DFT results

monoclinic MoW$_{2}$Nb in Pm (pressurized to 4 GPa) was studied in r²SCAN, where its distance from Mo to its farthest first-shell neighbor equals 2.778 Å and its volumetric strain equals -1.422 %.